First-principles data

Task: estimate the RPBE//rev-vdW-DF2 result for splitting of chemisorbed Ru(C₂H₅) into a ruthenium adatom and adsorbed C₂H₅ on Ru(0001).
Answer: forward activation barrier from the adsorbed reactant 0.91 eV